Compound	Theory	Work of separation [J/m²]
B-type CoSi₂ contact to 3 × 10²⁰ cm⁻³ doped Si with 1/3 monolayer of P in atomic plane 2	GGA-PBE	2.61
TiN-gated HfO₂/SiO₂ (t_HfO₂ = 2.4 nm, t_SiO₂ = 0.7 nm, Sc ×1 in cap plane, W ×4 in contact plane, O ×2 in 2nd plane)	GGA-PBEsol	4.46